Y6UO12 [R-3] / r²SCAN / mean Y Bader volume: 12.6 Å³ / mean U Bader volume: 14.4 Å³ / mean O Bader volume: 14.8 Å³
NZP-type cesium zirconium phosphate / HSE06 / calculated minimum vertical gap between the valence and conduction bands: 6.39 eV / calculated band gap including spin-orbit coupling: 6.36 eV
Rb3CuSe2 [#167] / r²SCAN+rVV10 / Pugh's ductility index (B/G): 3.24 / longitudinal acoustic velocity: 2.71 km s⁻¹ / vt: 1.27 km s⁻¹ / average sound speed v_avg: 1.43 km s⁻¹ / Debye temperature θD: 127 K / lower limit of lattice thermal conductivity: 0.26 W m-1 K-1
Ba2Ag3InBi4 [#115] / r²SCAN+rVV10 / real relative permittivity (n² − k²) at 633 nm: 4.4 / ε″(633 nm): 18
Sr2Rh3Ga5 [Ibam] / r²SCAN / density of states at the Fermi energy: 0.50 per eV per atom
TiMnRuIr [#216] / r²SCAN / position of the reflectivity dip: 650 nm / reflectance at the local minimum of the reflection spectrum: 55 %
Bi2GaTaO7 [#74] / r²SCAN / C44: 64.9 GPa / C55: 65.4 GPa / C66: 83.4 GPa
Hf2V3Al [#166] / r²SCAN / mean Bader effective charge QB of Hf: 0.96 e / mean Bader effective charge QB of V: -0.38 e / mean Bader effective charge QB of Al: -0.79 e